DFT results

At the r²SCAN on HSE06 geometries level, a defect pair of a tin monovacancy and tantalum substituting for tin in rutile SnO₂ in No. 136 (charge -2, spin 1/2, about C1 symmetry, nucleus: Ta with 6 O at 1.82 to 2.15 Å, part of the defect, 5.03 Å from the atom with the most spin) (remark: transition-metal guests' couplings missed their lab check; the isotropic part lacks core polarization; in a test radical the isotropic part was over 25% off the all-electron value) shows a tantalum-181 axial hyperfine constant (A∥ − a)/2 of 0.08 MHz.

According to PBEsol on HSE06 geometries, Ta on Si's site in 4H-SiC in P63mc (4H polytype, charge -1, spin 1, on the quasi-cubic site of Si, about C3v symmetry, nucleus: Ta with 5 C at 2.07 to 2.77 Å, part of the defect and with the most spin) (remark: transition-metal guests' couplings missed their lab check; the orbital term is left out, and may be large; the isotropic part lacks core polarization) has a tantalum-181 axial hyperfine constant (A∥ − a)/2 of 12.2 MHz.

According to DD-PBE0 on HSE06 geometries, Ta on Hf's site next to interstitial H in monoclinic HfO2 in P21/c (charge +1, spin 1/2, about C1 symmetry, nucleus: Ta with 7 O at 2.06 to 2.19 Å and 1 H at 2.35 Å, part of the defect and with the most spin) (remark: transition-metal guests' couplings missed their lab check; this charge is never the stable one; the orbital term is left out, and may be large; the isotropic part lacks core polarization) has a tantalum-181 axial hyperfine constant (A∥ − a)/2 of -69.5 MHz.

At the r²SCAN on HSE06 geometries level, tantalum substituting for gallium in zinc blende GaP (charge 0, spin 1, about Td symmetry, nucleus: Ta with 4 P at 2.42 to 2.43 Å, part of the defect and with the most spin) (remark: transition-metal guests' couplings missed their lab check; the orbital term is left out, and may be large; the isotropic part lacks core polarization; in a test radical the isotropic part was over 25% off the all-electron value) shows a tantalum-181 axial hyperfine constant (A∥ − a)/2 of 0.00 MHz.

At the HSE06 level, a defect pair of tantalum substituting for hafnium and scandium substituting for hafnium in HfZrO₄ in No. 7 (polar orthorhombic phase, Hf and Zr in alternate (001) planes, charge -1, spin 1/2, about C1 symmetry, nucleus: Ta with 7 O at 2.04 to 2.28 Å, part of the defect and with the most spin) (remark: transition-metal guests' couplings missed their lab check; the orbital term is left out, and may be large; the isotropic part lacks core polarization; in a test radical the isotropic part was over 25% off the all-electron value) shows a tantalum-181 axial hyperfine constant (A∥ − a)/2 of -75.7 MHz.